Calculated properties

melt-quenched amorphous InGaZnO4 (quench rate 3 K/ps), O atom (bonded to 2 In and 1 Ga; to 2 In, 1 Ga and 1 Zn without the defect; 2.78 Å from the defect) at an O vacancy holding one H (charge -1; as H on metal; the missing O was bonded to 1 In, 1 Ga and 1 Zn; nearest metals In at 1.7 Å, Ga at 1.8 Å, Zn at 2.1 Å, Zn at 2.8 Å and Ga at 3.1 Å) / DFT-r2SCAN (remark: such values missed their lab check; a learned potential made the glass; metals trap two of the electrons, and in HSE06 such forms are almost never as stable as charge +1) / NQCC C_Q for ¹⁷O 4.94 MHz / asymmetry parameter of the nuclear quadrupole interaction 0.44